Calculated properties

the TS for the homogeneous vapor-phase exchange of ligands that converts WH3F3 and SiH4 into WH4F2 and SiH3F (reaction path with spin multiplicity 1) was studied in ωB97X-D3(BJ), where its magnitude of the imaginary frequency equals 322 cm-1, its W-Si distance (additional bond between the two reactants) equals 3.04 Å, its W-Si Mayer bond order (additional bond between the two reactants) equals 0.16 and its total Hirshfeld charge on the first reactant's atoms equals 0.02 e.
Within r2SCAN+rVV10, non-polar orthorhombic (Pbcn) HfO2 with Sc on 6.25% of the cation sites and compensating vacancies on 1.56% of the O sites (clamped to the polar phase's (001) plane at 0% biaxial strain, in its own lowest orientation, one quasi-random Hf30Sc2O63 cell) (remark: not checked against measurements) is found to have a shortest edge of the pseudocubic cell of 5.019 Å, a middle edge of the pseudocubic cell of 5.224 Å and a longest edge of the pseudocubic cell of 5.575 Å.
Within r2SCAN ΔSCF on r2SCAN+rVV10 geometries, a surface Ta atom (bonded to 5 N, and to Cl of the adsorbate; 0.6 Å below the adsorbate-free surface's top heavy atom; one of 4 alike) beside reacted SnCl4 (split into Cl2Sn (on Ta) and 2 × Cl (on Ta)) on bare cubic TaN(100), distorted (coverage 0.65 per nm²) (remark: its lab check passed, but had no case like this; the thin slab distorts; the surface is metastable, as it has a lower form; the slab is probably too thin, so it may be 0.4 eV off; its calibration, in a metal, may not carry over; other products may be lower) is found to have a core-level Ta 4f7/2 binding energy (from the Fermi level, calibrated to one measured line) of 24.06 eV.
Within DD-PBE0 on HSE06 geometries, the Ge_Ga-N_O complex in beta-Ga2O3 (charge +1, spin 1/2, on the Ga site with 4 O at a mean 1.84 Å and the O site with 3 Ga at a mean 1.87 Å, about C1 symmetry, nucleus: Ga with 5 O at 1.94 to 2.09 Å and 1 N at 2.01 Å, 2.01 Å from the atom with the most spin) (remark: the isotropic part lacks core polarization) is found to have an isotropic ⁶⁹Ga hyperfine coupling a of -80.8 MHz and an axial ⁶⁹Ga hyperfine coupling b (A∥ = a + 2b) of -1.38 MHz.
Within LDA on r2SCAN+rVV10 geometries, a free-standing (101) film of 6 cation layers cut from tetragonal (P42/nmc) HfO2 (indexed on a 3.6 × 3.6 × 5.2 Å cell, bare, doped with 2 Lu for Hf and 1 O vacancy per 45 Å² cell, dopants in the outermost cation layer) (remark: the same calculation in r2SCAN+rVV10 missed its lab check; the doped film is only metastable; includes the doped film's leaving its phase with the dopants in the middle) is found to have a segregation energy from the film's middle (negative if favorable) of -0.016 eV per Lu.
Within DFT-r2SCAN, an ordered alloy with tellurium at a site fraction x = 1/16 on the molybdenum sublattice of Mo (Im-3m) (uncharged Mo15Te ordered cell, symmetry Pm-3m, pulled along [100] under uniaxial stress) is found to have a true tensile stress (at 13.4% tensile strain) of 23.6 GPa, a true tensile stress (at 15% tensile strain) of 23.3 GPa and a true tensile stress (at 17.5% tensile strain) of 20.6 GPa.
Within PBE0-D3(BJ)/SMD//B3LYP-D4, the aqueous Si(SiH3)2(OH)-GeH3 + HF2⁻ reaction (Si–Ge cleavage, SiGe cluster model) (microsolvated by 3 extra waters, 1 mol/L etchant, associative route) (remark: this method missed its lab check; no saddle was found, so a constrained structure stands in for it; in ωB97M-V/SMD it lies below a neighboring minimum, so is no barrier from that side) is found to have a Gibbs energy of the second transition state relative to the separated reactants (Si-Ge breaks, 25 °C) of 47.6 kJ/mol.
Within HSE06-D3(BJ)//r2SCAN+rVV10, a neutral Bi atom on Ge's site in H/Ge(001)-(2×1) (1.28 nm² surface cell) (remark: r2SCAN+rVV10 missed its lab check; a structure isn't fully relaxed) is found to have a segregation energy from the ninth atomic layer to the second atomic layer (negative if favourable) of -0.26 eV.